At the r2SCAN level, Zn3TlPAs2 (P-6m2) (+1% biaxial strain in the (0001) plane) shows a volume per atom of 22 Å³ per atom.
At the PBEsol level, Y2Sc3N5 (C2/m) (+1.5% uniaxial strain along [100]) shows a cell length a of 11.01 Å, a unit-cell edge length b of 3.270 Å, a lattice parameter c of 8.056 Å, a mass density of 5.061 g/cc, a mean NN distance of 2.246 Å and a minimum distance from Y to its nearest neighbors of 2.331 Å.
At the B3LYP level, ZrPtGe (F-43m) shows a theoretical direct gap Eg,dir of 2.833 eV.
According to GW (G0W0 from PBE), TlAlSe2 (I4/mcm) (+1.5% biaxial strain in the (100) plane) has a theoretical direct gap Eg,dir of 1.194 eV.